Calculated properties

Within HSE06, TaTiSe4 [C2/m] is found to have a near-Fermi-level density of states (DOS, window half-width ≈ 0.4 eV) of 0.273 states/eV per atom.
PbZrCa2O6 [R3] was studied in r2SCAN, where its reciprocal of the direction-averaged inverse hole effective mass equals 2.377 m0, its Hill shear modulus equals 64.96 GPa, its E_VRH equals 168.9 GPa, its single-crystal elastic constant C11 equals 253.7 GPa, its single-crystal elastic constant C12 equals 120.5 GPa and its single-crystal elastic constant C13 equals 91.96 GPa.
Zn_Cd[0] (next to 1 S and 3 Se) in Zn3CdS3Se [P3m1] (48-atom cell) was studied in r2SCAN+D4, where its calculated largest eigenvalue gap in the neighborhood of the Fermi level equals 1.456 eV and its calculated highest occupied to lowest unoccupied eigenvalue gap equals 1.456 eV.
Within BEEF-vdW, an ultrathin sheet of Sn2TaS6 [C2/m] (2 layers) is found to have an electron work function of 5.8 eV.
Si_Ir[0] in Ir2SrSi2 [I4/mmm] (45-atom cell, from the pure elements) was studied in PBEsol, where its E_f equals 2.4 eV.
The (11-20) surface of Ti2NbAl3 [P-3m1] (9.0 Å film) was studied in v2-sregTM, where its electron work function equals 4.4 eV.
P_C in WC-type molybdenum monocarbide (1 in 18) was studied in r2SCAN, where its lattice constant a equals 2.932 Å, its cell length c equals 2.840 Å, its doped-site bond distance d_avg, averaged over the 6 nearest neighbours equals 2.306 Å and its volume change per atom equals 2.317 %.
Within HISS, Pt8Ti [I4/mmm] is found to have a near-Fermi-level density of states (DOS, window half-width ≈ 0.4 eV) of 0.644 states/eV per atom.
Sc6S5 [C2/m] was studied in PET-OMat-S (machine-learned potential), where its Hill shear modulus equals 43.93 GPa, its E_VRH equals 112.5 GPa, its Poisson's ratio from the Hill-averaged bulk and shear moduli equals 0.280, its longitudinal sound speed in the polycrystalline material equals 6.459 km s⁻¹, its polycrystalline shear wave velocity equals 3.571 km s⁻¹ and its Debye temperature from elastic wave velocities equals 445.1 K.
Within r2SCAN, the BiY2Te (11-20) surface [R-3m] (10.9 Å film) is found to have an average distance from each atom to its closest neighbor of 3.051 Å, a film thickness measured between the outermost atomic centers of 9.352 Å and a minimum interatomic distance of 2.947 Å.
Within r2SCAN, the PtCo2Fe3 (10-10) surface [P-3m1] (14.0 Å film) is found to have a near-Fermi-level density of states (DOS, window half-width ≈ 0.2 eV) of 0.722 states/eV per atom and a spin polarisation near the Fermi level of -57.78 %.
Within HISS, the CoMn2 (001) surface [I41/amd] (5.2 Å film) (remark: not the ground state; doubtful) is found to have an electron work function of 3.9 eV.
V_Cs[0] (4-fold site) in cesium sulfide (Cs2S) [Pnma] (48-atom cell) was studied in r2SCAN, where its average outward relaxation of the first-neighbor shell around the defect equals 0.161 Å and its maximum displacement of a host atom from its unrelaxed position equals 0.357 Å.
Within r2SCAN+rVV10, a sheet of CaMgP2Se6 [R3] (3 layers) is found to have a VBM depth below vacuum of 6.5 eV.
Within r2SCAN+SOC, the Sn3CuAu2 (100) surface [C2/m] (13.0 Å film) is found to have an electron work function of 4.6 eV.
A film, in (001) orientation, of TiGe (about 9 Å thick) was studied in PBEsol, where its calculated bandgap equals 0.0 eV.
Within r2SCAN, the Pb2U (100) surface [Cmmm] (4.5 Å film) (remark: doubtful) is found to have an electron work function of 4.0 eV.
the IrSrGe3 (100) surface [I4mm] (8.9 Å film) was studied in r2SCAN+SOC (remark: doubtful: it includes the strain energy of another functional's geometry), where its specific surface energy equals 0.9 J/m^2.
Br substituting for Te (4-fold site) in Sc3Te4 [Pbam] (1 in 16) was studied in HSE12, where its near-Fermi-level density of states (DOS, window half-width ≈ 0.4 eV) equals 0.253 states/eV per atom.
Within HSE06, the Sn3Pd2Ca3 (010) surface [C2/m] (9.2 Å film) is found to have a near-Fermi-level density of states (DOS, window half-width ≈ 0.2 eV) of 0.401 states/eV per atom.
V_C[0] (next to 3 Si and 1 Sn) in Sn2Si5C2Ge5 [P1] (28-atom cell) was studied in PBEsol, where its near-Fermi-level density of states (DOS, window half-width ≈ 0.4 eV) equals 0.221 states/eV per atom.
Within r2SCAN, Ga2Sr2BaSi2 [Immm] is found to have a lattice constant a of 4.208 Å, a cell length b of 4.946 Å, a cell length c of 19.00 Å, a density of 4.267 g/cc, an average distance from each atom to its closest neighbor of 2.888 Å and a minimum interatomic distance of 2.516 Å.
Within PBEsol, Nb2AuC [R3m] is found to have a bulk modulus B_0 of 210 GPa.
MoW6Al [C2/m] was studied in HSE06, where its atomic volume equals 16 Å³ per atom.
A neutral Y vacancy (site 1 of 3) in Y5InAl4 [P4/mmm] (40-atom cell) was studied in r2SCAN, where its average outward relaxation of the first-neighbor shell around the defect equals -0.428 Å and its maximum displacement of a host atom from its unrelaxed position equals 0.429 Å.
The (110) surface of ScNbRuRh [F-43m] (11.2 Å film) was studied in r2SCAN-L, where its near-Fermi-level density of states (DOS, window half-width ≈ 0.2 eV) equals 0.704 states/eV per atom.
Within HISS, the (010) surface of LiSnBr3 [P21/m] (8.6 Å film) (remark: doubtful: it includes the strain energy of another functional's geometry) is found to have a specific surface energy of 0.1 J/m^2.
Within DD-RSH-CAM, V_Mg[0] in Mg4RbP2As [P4/mmm] (32-atom cell) is found to have a calculated largest eigenvalue gap in the neighborhood of the Fermi level of 0.820 eV, a calculated highest occupied to lowest unoccupied eigenvalue gap of 0.000 eV, a total spin magnetic moment of the cell of 2 μ_B and a largest local magnetic moment (spin contribution) of 0.461 μ_B.
Ti_Sc in ZrSc4 [C2/m] (1 in 24) was studied in PBEsol, where its near-Fermi-level density of states (DOS, window half-width ≈ 0.4 eV) equals 1.488 states/eV per atom.
Pd8Pt3Mg2 [P-1] was studied in EAM (force field), where its lowest ω_opt(Γ) (< 0 if imaginary) equals 53.98 cm-1.
Within r2SCAN+D3(BJ), IrWHf2O8 [Cmmm] is found to have a largest local magnetic moment (spin contribution) of 0.542 μ_B.
Within HSE06, the InMo3S3 (0001) surface [P63/m] (8.8 Å film) is found to have an electron work function of 4.6 eV.